monoclinic Y2IrGeSi (C2/m, no. 12)
functional: r²SCAN
ΔH_f: -1.07 eV/atom

monoclinic Rb2VI4Cl2 (C2/m, no. 12)
functional: r²SCAN+U+rVV10
abs(m_spin) on V (SOC): 1.04 μB